Simulation summary

compound; case; method; remark; IR band intensity per simulation cell (electric field along the surface normal) [km/mol]
α-cristobalite SiO2(101) with a surface NH2 density of 4.9 nm⁻²; "band of the C-C stretch of CH3 bonded to C (mixed with the N-C stretch of CH2 bonded to C and N; the lower in wavenumber of 2 such; 2 modes per cell) at the reacting site after the step N-H* + Hf(NEtMe)4 → N-Hf(NEtMe)3* + HNEtMe, 1.6 nm² supercell"; DFT (PBEsol); "not checked against measurements; one of several forms of this termination; the product may have lower forms"; 18